r2SCAN+rVV10 gives Na2SnAs2Se6 (P-3) a nearest-neighbour bond length d(As–Se) of 2.42 Å, a nearest-neighbour bond length d(Sn–Se) of 2.71 Å and a nearest-neighbour bond length d(Na–Se) of 2.99 Å.
r²SCAN predicts that La4Ag2Au3 (C2/m) has a NN Au–Au separation of 2.80 Å, a nearest-neighbour bond length d(Ag–Au) of 2.90 Å and a nearest-neighbour bond length d(La–Au) of 3.06 Å.
r2SCAN+U gives Ca2Mo3O8 (P6_3mc) a nearest-neighbour bond length d(Mo–O) of 1.99 Å and a nearest-neighbour bond length d(Ca–O) of 2.21 Å.
r²SCAN gives Ca3Ag3SbP2 (P-62m) a nearest-neighbour bond length d(Ag–P) of 2.68 Å, a nearest-neighbour bond length d(Ag–Sb) of 2.88 Å and a nearest-neighbour bond length d(Ca–P) of 3.03 Å.
r²SCAN predicts that Sc2Al (I4/mmm) has a nearest-neighbour bond length d(Sc–Al) of 2.97 Å.
r2SCAN+U gives Rb2NaUBr6 (P2_1/c) a nearest-neighbour bond length d(U–Br) of 2.91 Å, a nearest-neighbour bond length d(Na–Br) of 2.93 Å and a nearest-neighbour bond length d(Rb–Br) of 3.46 Å.
r2SCAN+rVV10 gives C12H17ClN2OS (P-1) a nearest-neighbour bond length d(C–S) of 1.73 Å and a nearest-neighbour bond length d(H–Cl) of 1.99 Å.
r2SCAN+rVV10 predicts that Na3GdAt6 (C2) has a nearest-neighbour bond length d(Gd–At) of 3.15 Å and a nearest-neighbour bond length d(Na–At) of 3.22 Å.
r²SCAN predicts that BaCaAg4In2 (R-3m) has a nearest-neighbour bond length d(Ag–In) of 2.83 Å, a nearest-neighbour bond length d(Ca–Ag) of 2.97 Å and a nearest-neighbour bond length d(Ba–Ag) of 3.45 Å.
r²SCAN gives URu2Al10 (Cmcm) a nearest-neighbour bond length d(Ru–Al) of 2.56 Å, a NN Al–Al separation of 2.63 Å and a nearest-neighbour bond length d(U–Al) of 3.15 Å.
r2SCAN+rVV10 gives RbBeScSe3 (P2_1/m) a nearest-neighbour bond length d(Be–Se) of 2.20 Å, a nearest-neighbour bond length d(Sc–Se) of 2.65 Å and a nearest-neighbour bond length d(Rb–Se) of 3.38 Å.
r²SCAN predicts that MgIn5 (P4/mmm) has a nearest-neighbour bond length d(Mg–In) of 3.16 Å and a NN In–In separation of 3.26 Å.
r2SCAN+rVV10 gives Fr2PtCl6 (Fm-3m) a nearest-neighbour bond length d(Pt–Cl) of 2.34 Å and a nearest-neighbour bond length d(Fr–Cl) of 3.65 Å.
r²SCAN gives K3Na2RhF9 (C2/m) a nearest-neighbour bond length d(Rh–F) of 1.90 Å, a nearest-neighbour bond length d(Na–F) of 2.15 Å and a nearest-neighbour bond length d(K–F) of 2.59 Å.
r²SCAN predicts that SrBi2IrO6 (P2_1/c) has a nearest-neighbour bond length d(Ir–O) of 2.00 Å, a nearest-neighbour bond length d(Bi–O) of 2.24 Å and a nearest-neighbour bond length d(Sr–O) of 2.46 Å.
r²SCAN gives Y3RhGa3Sn2 (P-62m) a nearest-neighbour bond length d(Rh–Ga) of 2.69 Å, a nearest-neighbour bond length d(Y–Rh) of 2.82 Å and a nearest-neighbour bond length d(Ga–Sn) of 2.91 Å.